Calculated properties

According to r2SCAN+rVV10, 1,4-di-tert-butyl-1,4-diazabutadiene adsorbed on bare Cu(111) (coverage 0.67 per nm², intact) has a shortest bond from adsorbate C to surface Cu of 2.10 angstrom, a shortest bond from adsorbate N to surface Cu of 2.06 angstrom, a largest Δr(C–N) upon adsorption of 0.140 angstrom, a largest C-C bond length change upon adsorption of -0.057 angstrom and a largest Δr(C–H) upon adsorption of 0.012 angstrom.